Q: What does GGA-PBEsol give for MgGeCS (No. 25)?
A: The lowest optical phonon at the zone centre (negative if imaginary) is 136.2 cm⁻¹.

Task: estimate the r2SCAN+D4 result for Al3NPAs (No. 156) (+2.4% uniaxial strain along [0001]).
Answer: volume 17.6 Å³/atom